First-principles data

Ga₇N₂As₅ (R3m, No. 160) was studied in DFT-LDA, where its mean atomic volume equals 19.1 Å^3/atom.
PbSn₄S₅ (I4/mmm, No. 139) (+2% uniaxial strain along [110]) was studied in DFT-LDA, where its mean atomic volume equals 24.2 Å^3/atom.
Within MACE-MPA-0 (machine-learned potential), B2 LiAu is found to have a mean atomic volume of 15.4 Å^3/atom.
Within PET-OMat-S (machine-learned potential), Ba₂FeNbO₆ (P4/mmm, No. 123) (-1% biaxial strain in the (001) plane) is found to have a mean atomic volume of 13.8 Å^3/atom.
Within GGA-PBEsol, Hf2N2Te (P-3m1) is found to have a mean atomic volume of 15.9 Å^3/atom.
NaBiTi₂O₆ (R3, No. 146) was studied in r2SCAN meta-GGA, where its mean atomic volume equals 11.7 Å^3/atom.
CdPbS₂ (P-4m2, No. 115) was studied in DFT-LDA, where its mean atomic volume equals 28.5 Å^3/atom.
Si3C5 (P-43m) was studied in GGA-PBEsol, where its mean atomic volume equals 9.2 Å^3/atom.